Calculations on densified amorphous SiO2 with r²SCAN+rVV10 (remark: the glass is a bond-switching model) yield a calculated bandgap including band-tail states of 6.26 eV. Calculations on amorphous In2O3 with hybrid DFT (HSE06) (remark: a learned potential made the glass; this method's gaps are too narrow, to judge by measurements; larger cells give narrower gaps) yield a calculated bandgap with tail states included of 1.99 eV. Calculations on amorphous oxide of indium, tin and zinc, metal atomic ratio 4:1:1 with hybrid DFT (HSE06) (remark: a learned potential made the glass; not checked against measurements; this method's gaps are too narrow, to judge by measurements on In-Ga-Zn oxides; larger cells give narrower gaps) yield a calculated bandgap with tail states included of 1.97 eV. With HISS, we obtain for amorphous In-Ga-Zn oxide (In:Ga:Zn = 3:1:2) (remark: a learned potential made the glass; larger cells give narrower gaps) a calculated bandgap with tail states included of 3.10 eV. With hybrid DFT (HSE06), we obtain for amorphous Sn-Zn oxide (Sn:Zn = 1:1) (remark: a learned potential made the glass; not checked against measurements; this method's gaps are too narrow, to judge by measurements on In-Ga-Zn oxides; larger cells give narrower gaps) a calculated bandgap with tail states included of 2.31 eV.